First-principles data

RPBE run on tetragonal SnWO5 [I4mm, No. 107] (remark: doubtful: it includes the strain energy of another functional's geometry) finished: formation energy = -1.59 eV per atom
DFT-PBEsol run on monoclinic WMoSi4 [P2, No. 3] finished: formation energy = -0.47 eV per atom
DFT-PBE run on cubic MnCrGa2 [Fm-3m, No. 225] finished: formation energy = 0.02 eV per atom
DFT-PBE run on orthorhombic Nd11Ni4In9 [Cmmm, No. 65] finished: formation energy = -0.49 eV per atom
PET-MAD-S 1.6+D3(BJ) (machine-learned potential) run on monoclinic Sb4S3Te3 [C2/m, No. 12] finished: formation energy = -0.19 eV per atom
optB88-vdW run on trigonal TiMoS2Se2 [P3m1, No. 156] (remark: doubtful: it includes the strain energy of another functional's geometry) finished: formation energy = -0.97 eV per atom
DFT-r2SCAN run on monoclinic Y3Sc4N7 [Cm, No. 8] finished: formation energy = -2.08 eV per atom
DFT-PBE run on anti-Ruddlesden-Popper Na4OI2 (remark: doubtful: it includes the strain energy of another functional's geometry) finished: formation energy = -1.33 eV per atom
DFT-PBE run on HfSnPt2S8 [C2/m] finished: formation energy = -0.61 eV per atom
DFT (LDA) run on InGaAl2Sb4 [Pm] (remark: doubtful: it includes the strain energy of another functional's geometry) finished: formation energy = -0.11 eV per atom
PET-OMat-S (machine-learned potential) run on hexagonal V2S3Se [P-6m2, No. 187], P-6m2 atomic arrangement with 20% mixed pairs (remark: doubtful: it includes the strain energy of another functional's geometry) finished: formation energy = -0.81 eV per atom
DFT (LDA) run on monoclinic La2ScAlO6 [C2/m, No. 12] finished: formation energy = -3.85 eV per atom
PET-OMat-S (machine-learned potential) run on hexagonal PtAg [P63/mmc, No. 194] finished: formation energy = -0.05 eV per atom
DFT-PBEsol run on orthorhombic La2InPbSi2 [Imm2, No. 44] finished: formation energy = -0.44 eV per atom
DFT-PBE run on cubic ZnFe2Se4 [Fd-3m, No. 227] finished: formation energy = -0.29 eV per atom
DFT-PBEsol run on orthorhombic CoAgSi2 [Pmn21, No. 31] finished: formation energy = -0.06 eV per atom
DFT (LDA) run on monoclinic CsLaNi4As4 [C2/m, No. 12] finished: formation energy = -0.49 eV per atom
DFT-PBE run on Zr2TiSiO8 [Cmmm] finished: formation energy = -2.97 eV per atom
DFT (LDA) run on monoclinic In2GaPAs2 [Cm, No. 8] finished: formation energy = -0.25 eV per atom
PBEsol+D3(BJ) run on rhombohedral Hg2SeTe [R3m, No. 160] (remark: doubtful: it includes the strain energy of another functional's geometry) finished: formation energy = -0.06 eV per atom
DFT-PBEsol run on Al5AsSb4 [R3m] finished: formation energy = -0.15 eV per atom
DFT-PBE run on ZnPbO3 [C2/m] (remark: doubtful: it includes the strain energy of another functional's geometry) finished: formation energy = -1.01 eV per atom
DFT-PBEsol run on orthorhombic TaNb2Ru9 [Cmmm, No. 65] finished: formation energy = -0.15 eV per atom
PET-OMat-S (machine-learned potential) run on trigonal CrTiNbN3 [P3m1, No. 156] finished: formation energy = -1.06 eV per atom
DFT (LDA) run on MgZn3S4 [R3m] finished: formation energy = -1.05 eV per atom
LAK run on orthorhombic KScSn2O6 [Amm2, No. 38] (remark: doubtful: it includes the strain energy of another functional's geometry) finished: formation energy = -2.28 eV per atom
PBE+U run on orthorhombic BaSrMnO4 [Pna21, No. 33] finished: formation energy = -2.56 eV per atom
DFT-PBE run on monoclinic Ca2Mn2SbAs2 [C2/m, No. 12] finished: formation energy = -0.65 eV per atom
RPBE run on tetragonal In5Sn7 [I4mm, No. 107] (remark: doubtful: it includes the strain energy of another functional's geometry) finished: formation energy = 0.12 eV per atom
DFT-PBEsol run on rhombohedral Cu2ZrWO6 [R-3, No. 148] finished: formation energy = -1.94 eV per atom
DFT-r2SCAN run on hexagonal Ca2SeTe [P-6m2, No. 187] finished: formation energy = -2.03 eV per atom
PET-OMAD-S (machine-learned potential) run on Zr8Mo4CN3 [P-3m1] finished: formation energy = -0.62 eV per atom